First-principles data

Al$_{4}$Co$_{5}$In [P4/mmm, No. 123] | BEEF-vdW | D(E) averaged from about 0.2 eV below to about 0.2 eV above E$_{F}$ 0.439 states/eV per atom
Cu$_{8}$Sb [I4/mmm, No. 139] | DFT-HSE06 | D(E) averaged from about 0.2 eV below to about 0.2 eV above E$_{F}$ 0.256 states/eV per atom
FeGa$_{3}$Ge$_{2}$La$_{3}$ [P-62m, No. 189], (10-10) surface, film thickness 6.2 Å | DFT-PBEsol | D(E) averaged from about 0.2 eV below to about 0.2 eV above E$_{F}$ 1.047 states/eV per atom
TaSn, (001) film, about 11 Å thick, with Pb for the outermost Sn | DFT (LDA) | D(E) averaged from about 0.2 eV below to about 0.2 eV above E$_{F}$ 0.460 states/eV per atom
AuSn [P4/mmm, No. 123], (110) surface, film thickness 4.9 Å | DFT-PBEsol (remark: doubtful) | D(E) averaged from about 0.2 eV below to about 0.2 eV above E$_{F}$ 0.523 states/eV per atom
Ag$_{7}$Au$_{3}$ [C2/m, No. 12], (110) surface, film thickness 7.8 Å | DFT (LDA) | D(E) averaged from about 0.2 eV below to about 0.2 eV above E$_{F}$ 0.303 states/eV per atom
Rh2Pd [P-3m1], (0001) surface, 13.2 Å film | HISS+SOC | D(E) averaged from about 0.2 eV below to about 0.2 eV above E$_{F}$ 0.787 states/eV per atom
iron [Fm-3m, No. 225], (001) surface, film thickness 6.8 Å | DFT-r2SCAN | D(E) averaged from about 0.2 eV below to about 0.2 eV above E$_{F}$ 1.030 states/eV per atom | spin polarisation in the vicinity of the Fermi level -73.84 %
Co$_{2}$Fe$_{2}$Ge, thin film exposing the (0001) face, about 12 Å thick, orientation given in the ordered crystal's axes, with ruthenium in place of the outermost iron | GAM | D(E) averaged from about 0.2 eV below to about 0.2 eV above E$_{F}$ 0.577 states/eV per atom | spin polarisation in the vicinity of the Fermi level -33.16 % | maximum site-projected spin moment 2.821 Bohr magnetons
YCuP, (11-20) film, about 8 Å thick (on the ordered crystal's own axes) | DFT-HSE06 | D(E) averaged from about 0.2 eV below to about 0.2 eV above E$_{F}$ 0.552 states/eV per atom
CaMgYZn [F-43m, No. 216], (110) surface, film thickness 10.4 Å | DFT-PBEsol | D(E) averaged from about 0.2 eV below to about 0.2 eV above E$_{F}$ 0.849 states/eV per atom
In$_{2}$La$_{6}$N, thin film exposing the (111) face, about 12 Å thick, orientation given in the ordered crystal's axes, with thallium in place of the outermost indium | DFT-HSE06 | D(E) averaged from about 0.2 eV below to about 0.2 eV above E$_{F}$ 0.847 states/eV per atom
AuCuInTi [F-43m, No. 216] | DFT-PBEsol | D(E) averaged from about 0.2 eV below to about 0.2 eV above E$_{F}$ 0.554 states/eV per atom | Fermi-surface average of v$_{F}$ 3.792 10⁵ m/s | Hill-averaged shear modulus G$_{H}$ 29.38 GPa | Young's modulus E in the Hill approximation 82.39 GPa | c$_{11}$ 147.9 GPa | c$_{12}$ 136.8 GPa
In$_{2}$PtSc [Cmcm, No. 63], (001) surface, film thickness 3.8 Å | r2SCAN+SOC | D(E) averaged from about 0.2 eV below to about 0.2 eV above E$_{F}$ 1.345 states/eV per atom
Au$_{2}$CaIn$_{2}$ [I4/mmm, No. 139] | rMS-RPBEl | D(E) averaged from about 0.2 eV below to about 0.2 eV above E$_{F}$ 0.467 states/eV per atom
BaMg$_{2}$Sn$_{2}$ [P4/nmm, No. 129], (100) surface, film thickness 4.9 Å | BEEF-vdW (remark: doubtful) | D(E) averaged from about 0.2 eV below to about 0.2 eV above E$_{F}$ 0.448 states/eV per atom
Ag$_{2}$CoCu$_{3}$ [P-3m1, No. 164], (11-20) surface, film thickness 8.0 Å | DFT-PBEsol | D(E) averaged from about 0.2 eV below to about 0.2 eV above E$_{F}$ 0.626 states/eV per atom | spin polarisation in the vicinity of the Fermi level -37.89 % | maximum site-projected spin moment 1.796 Bohr magnetons
AlPd$_{3}$Sc$_{2}$ [P-3m1, No. 164], (10-10) surface, film thickness 7.8 Å | DFT-HSE06 | D(E) averaged from about 0.2 eV below to about 0.2 eV above E$_{F}$ 0.486 states/eV per atom
L21 AlHfNi$_{2}$, (110) surface, film thickness 6.4 Å | DFT-PBEsol | D(E) averaged from about 0.2 eV below to about 0.2 eV above E$_{F}$ 0.552 states/eV per atom
Ge$_{4}$HfTi [C2/m, No. 12], (110) surface, film thickness 11.8 Å | DFT-r2SCAN | D(E) averaged from about 0.2 eV below to about 0.2 eV above E$_{F}$ 0.587 states/eV per atom
Mg$_{2}$Y$_{3}$ [P4/mmm, No. 123], (101) surface, film thickness 10.9 Å | BEEF-vdW | D(E) averaged from about 0.2 eV below to about 0.2 eV above E$_{F}$ 1.423 states/eV per atom
AgCu$_{4}$Ni [P-3m1, No. 164], (10-10) surface, film thickness 6.7 Å | DFT-r2SCAN (remark: doubtful) | D(E) averaged from about 0.2 eV below to about 0.2 eV above E$_{F}$ 0.440 states/eV per atom
NiBi [Cmcm] | r2SCAN+rVV10 | D(E) averaged from about 0.2 eV below to about 0.2 eV above E$_{F}$ 0.577 states/eV per atom | Fermi-surface average of v$_{F}$ 5.744 10⁵ m/s
Fe$_{4}$Ni [R-3m, No. 166], (10-11) surface, film thickness 6.3 Å | DFT-PBEsol | D(E) averaged from about 0.2 eV below to about 0.2 eV above E$_{F}$ 1.142 states/eV per atom | spin polarisation in the vicinity of the Fermi level -50.96 % | maximum site-projected spin moment 2.764 Bohr magnetons